Simulation summary

rhombohedral PuSrN2 in R-3m was studied in r2SCAN meta-GGA, where its formation energy equals -1.33 eV/atom.